Simulation summary

We ran LDA on AgSbO2 [Pmc2_1] and found that its average electron effective mass is 0.30 m0.